Computed values

## B4 Nb1 W3 (Amm2, orthorhombic)
PBE results
electronic density of states near the Fermi level (within about 0.4 eV): 0.370 states/eV per atom

## C1 Si1 (P63/mmc, hexagonal)
PBEsol results
remark: doubtful
electronic density of states near the Fermi level (within about 0.4 eV): 0.095 states/eV per atom

## B4 Mn1 Ta1 (R3m, rhombohedral), neutral Ta-on-Mn antisite, +1% biaxial strain in the (0001) plane, 24-atom supercell
PBEsol results
electronic density of states near the Fermi level (within about 0.4 eV): 0.337 states/eV per atom
spin polarization P close to the Fermi level: 18.87 %
net spin magnetic moment per cell: 3.411 μB
maximum atom-resolved spin moment: 1.195 μB

## AlB2-type ZrB2 (P6/mmm, hexagonal), substitutional Ta on the Zr site, on 1 of 8 sublattice sites
PBE results
electronic density of states near the Fermi level (within about 0.4 eV): 0.143 states/eV per atom

## Al9 Ba1 Fe2 (P6/mmm, hexagonal), substitutional Cu on the Fe site, 16.7% Cu doping
vdW-DF-C09 results
remark: doubtful
electronic density of states near the Fermi level (within about 0.4 eV): 0.379 states/eV per atom

## Zr3Cu2Pd2Si2 (Amm2)
PBEsol results
electronic density of states near the Fermi level (within about 0.4 eV): 0.472 states/eV per atom
E_mix (ref. Zr3Cu4Si2 and Zr3Pd4Si2, both P31m): -40.80 meV/atom

## Mo1 S2 Se2 Ti1 (P3m1, trigonal), neutral F in an interstitial position, calculated in a cell of 24 atoms
rev-vdW-DF2 results
electronic density of states near the Fermi level (within about 0.4 eV): 0.229 states/eV per atom

## Ti3Co4Al5 (Pm)
r2SCAN results
electronic density of states near the Fermi level (within about 0.4 eV): 0.685 states/eV per atom

## fluorite-type NbH2, neutral H monovacancy, calculated in a cell of 48 atoms
LDA results
electronic density of states near the Fermi level (within about 0.4 eV): 0.346 states/eV per atom

## C1 Ge1 Si2 (P3m1, trigonal)
PBEsol+D3 results
electronic density of states near the Fermi level (within about 0.4 eV): 0.152 states/eV per atom

## Nb1 S2 Se2 W1 (P-6m2, hexagonal)
LDA results
remark: doubtful
electronic density of states near the Fermi level (within about 0.4 eV): 0.398 states/eV per atom

## Au1 Cu1 Sn2 (R3, rhombohedral)
WC results
electronic density of states near the Fermi level (within about 0.4 eV): 0.350 states/eV per atom

## Bi2 Se1 (I41/amd, tetragonal), substitutional C on the Se site, on 1 of 8 sublattice sites
PBEsol results
electronic density of states near the Fermi level (within about 0.4 eV): 0.384 states/eV per atom

## Co1 Ni1 Si4 (R-3m, rhombohedral), substitutional Cu on the Ni site, on 1 of 4 sublattice sites
PBEsol results
electronic density of states near the Fermi level (within about 0.4 eV): 0.198 states/eV per atom

## TiCoNi2Al2 (Amm2)
PBEsol results
electronic density of states near the Fermi level (within about 0.4 eV): 0.668 states/eV per atom

## CaPtSi3 (I4mm), Ba substituting for Ca, 1 in 5
r2SCAN results
electronic density of states near the Fermi level (within about 0.4 eV): 0.277 states/eV per atom

## Al4 Cu1 Pt1 (P4/mmm, tetragonal), substitutional Co on the Cu site, on 1 of 4 sublattice sites
PBEsol results
electronic density of states near the Fermi level (within about 0.4 eV): 0.402 states/eV per atom

## As2 Au2 Co2 Y1 (Pm, monoclinic)
PBE results
electronic density of states near the Fermi level (within about 0.4 eV): 0.732 states/eV per atom
spin polarization P close to the Fermi level: -6.56 %

## Cr1 Mn1 O4 (Cmmm, orthorhombic), neutral Cr monovacancy, calculated in a cell of 24 atoms
PBEsol results
electronic density of states near the Fermi level (within about 0.4 eV): 0.421 states/eV per atom
spin polarization P close to the Fermi level: -25.01 %
net spin magnetic moment per cell: 7.88 μB
maximum atom-resolved spin moment: 2.247 μB

## Hf1 N5 Ti1 Zr3 (Imm2, orthorhombic)
LDA results
electronic density of states near the Fermi level (within about 0.4 eV): 0.349 states/eV per atom

## Fe1 Nb1 Se4 (P-6m2, hexagonal), neutral Nb-on-Fe antisite, calculated in a cell of 24 atoms
rev-vdW-DF2 results
electronic density of states near the Fermi level (within about 0.4 eV): 0.608 states/eV per atom
spin polarization P close to the Fermi level: -1.74 %
net spin magnetic moment per cell: 2.99 μB
maximum atom-resolved spin moment: 1.244 μB

## Ge2 Nb1 Si2 Ti3 (Pmmm, orthorhombic)
WC results
electronic density of states near the Fermi level (within about 0.4 eV): 0.616 states/eV per atom

## Cu1 Pd3 Si2 Zr3 (P-62m, hexagonal)
PBEsol results
electronic density of states near the Fermi level (within about 0.4 eV): 0.540 states/eV per atom
E_mix (ref. Zr3Cu4Si2 and Zr3Pd4Si2, both P31m): -57.24 meV/atom

## Nb1 O4 W1 (P-6m2, hexagonal), neutral O monovacancy (next to 3 Nb), calculated in a cell of 24 atoms
BLYP results
remark: doubtful
electronic density of states near the Fermi level (within about 0.4 eV): 0.328 states/eV per atom